| Crystal | System | Theory | Remark | Φn(P away from electrode) − Φn(P toward electrode) [eV] | Effective electrode screening length (λ_eff) [angstrom] |
|---|---|---|---|---|---|
| ferroelectric o-phase (Pca21) Hf0.5Zr0.5O2 (001) layer between two grounded Ag (111) contacts | 8 cation planes thick, ordered alloy, fcc Ag strained to fit the film, abrupt single-domain model, polarization counted from cubic fluorite | r2SCAN+rVV10 | this method missed its lab check; includes any change in the interface's bonding | -0.58 | -0.042 |